DFT results

| compound | case | functional | remark | initial-state Zn 1s core-level binding energy shift relative to the Zn average in the defect-free film [eV] | initial-state Zn 1s core-level binding energy shift relative to the same atom in the defect-free structure [eV] |
|---|---|---|---|---|---|
| amorphous indium gallium zinc oxide with an atomic ratio of In:Ga:Zn = 1:1:4 | Zn atom (bonded to 4 O; 3.96 Å from the defect) at interstitial H (charge +1; as a hydroxyl; nearest metals Zn at 2.3 Å, Ga at 2.6 Å, Ga at 2.7 Å, In at 2.9 Å and Zn at 2.9 Å) | DFT-r2SCAN | not checked against measurements; a learned potential made the glass; without the cell's charged background, about 0.2 eV higher per unit of positive charge; with the core hole its sign may differ | 0.64 | 0.10 |
| amorphous Ga-Zn mixed oxide with a molar Ga-to-Zn ratio of 1:2 | Zn atom (bonded to 4 O; 3.43 Å from the defect) at an O vacancy (charge 0; the missing O was bonded to 1 Ga and 3 Zn; nearest metals Ga at 1.4 Å, Zn at 1.6 Å, Zn at 2.2 Å, Zn at 2.3 Å and Zn at 3.2 Å) | DFT-r2SCAN | not checked against measurements; a learned potential made the glass; with the core hole its sign may differ | 0.68 | 0.03 |
| amorphous In-Ga-Zn oxide (In:Ga:Zn = 2:1:3) | Zn atom (bonded to 4 O; 3.01 Å from the defect) at two interstitial H from a split H2 (charge 0; as one H on metal and a hydroxyl; the metals nearest to either H are Zn at 1.7 Å, Zn at 1.8 Å, Zn at 2.2 Å, In at 2.6 Å and In at 2.8 Å) | DFT-r2SCAN | not checked against measurements; a learned potential made the glass; with the core hole its sign may differ | 0.05 | 0.04 |
| amorphous Ga-Zn mixed oxide with a molar Ga-to-Zn ratio of 1:5 | Zn atom (bonded to 4 O; 2.88 Å from the defect) at interstitial H (charge -1; as a hydroxyl; nearest metals Zn at 2.3 Å, Zn at 2.3 Å, Zn at 2.4 Å, Zn at 2.6 Å and Zn at 2.9 Å) | DFT-r2SCAN | not checked against measurements; a learned potential made the glass; it may ionize in a larger cell; metals trap two of the electrons, and in HSE06 such forms are almost never as stable as charge +1; includes a lasting rearrangement of the glass; without the cell's charged background, about 0.2 eV higher per unit of positive charge; with the core hole its sign may differ | -0.15 | 0.29 |